First-principles data

## Mg3Rh4Al (I41/amd)
r2SCAN results
r2SCAN electron-phonon resistivity at 300 K in the lowest-resistivity direction, including any SOC correction: 5.26 micro-ohm cm